GGA-PBEsol run on Cr4Ru8BeSn3 [No. 221] (remark: not the ground state) finished: density = 10.37 g cm⁻³, average nearest-neighbour interatomic distance = 2.565 Å, unit-cell parameter a = 6.048 Å, average distance from Sn to its 8 nearest neighbors = 2.657 Å, average distance from Be to its 8 nearest neighbors = 2.510 Å
PBEsol+DMFT run on HfTiS4 [No. 11], neutral vacancy on the S sublattice (next to 2 Hf and 1 Ti), 36-atom cell (remark: doubtful: differences from other cells or methods may come from unequal k-meshes, smearings or other settings) finished: maximum long-time d-shell magnetic moment in the paramagnetic phase = 0.253 μB, instantaneous d-shell moment (maximum over sites) = 1.446 μB
HSE run on K2CaBr4 [C2/m], (100) surface, 18.3 Å film finished: IP = 6.73 eV
PBEsol+D3(BJ) run on Cu2CdGeSe4 [No. 31], (010) slab, 13.7 Å film finished: E_vac − E_CBM = 4.64 eV
optB88-vdW run on Sr2SbSnP [No. 11], (010) slab, 4.4 Å film finished: E_vac − E_CBM = 3.43 eV
r²SCAN run on CaY2Cu6 [No. 191], neutral vacancy on the Cu sublattice, 27-atom cell finished: mean density of states in a window of roughly ±0.4 eV centred on EF = 0.562 states/eV per atom
HSE run on Ta2Ir2Au [No. 127] finished: C33 = 431.7 GPa, C44 = 97.87 GPa, ν (Hill average) = 0.347
r²SCAN run on In2SnGeTe4 [No. 10] finished: mean density of states in a window of roughly ±0.4 eV centred on EF = 0.377 states/eV per atom